Calculated properties

Q: What does optB88-vdW//rev-vdW-DF2 give for the dissociation of adsorbed SiH4 into adsorbed SiH3 and H on the O-covered, Si-terminated Mo3Si(110) surface (17.7 O nm⁻²) (1.35 nm² cell) (remark: the same calculation in rev-vdW-DF2 missed its lab check on clean surfaces' barriers; the layer has a lower arrangement that the search missed; the surface itself rearranges; the layer rearranges into a lower form than its reference; may include a further rebuilding of the surface; a reactant or product has no intact minimum)?
A: The transition-state energy relative to the gas-phase reactant is 1.58 eV and the change in transition-state energy from the clean surface, with both energies relative to the gas is 2.63 eV.